We ran r²SCAN + SOC on negative charge carriers (e⁻) in Si(PO4)(OH) (#15) and found that its Seebeck coefficient at 600 K and a carrier concentration of 1e+18 cm⁻³ is -489 μV/K, its Seebeck coefficient at 600 K and a carrier concentration of 1e+19 cm⁻³ is -294 μV/K and its Seebeck coefficient at 600 K and a carrier concentration of 1e+20 cm⁻³ is -121 μV/K.
We ran r²SCAN + SOC on holes in C10H26O6P2Sn (P-1) and found that its Seebeck coefficient at 600 K and a carrier concentration of 1e+18 cm⁻³ is 720 μV/K, its Seebeck coefficient at 600 K and a carrier concentration of 1e+19 cm⁻³ is 522 μV/K, its Seebeck coefficient at 600 K and a carrier concentration of 1e+20 cm⁻³ is 323 μV/K and its Seebeck coefficient at 600 K and a carrier concentration of 1e+21 cm⁻³ is 124 μV/K.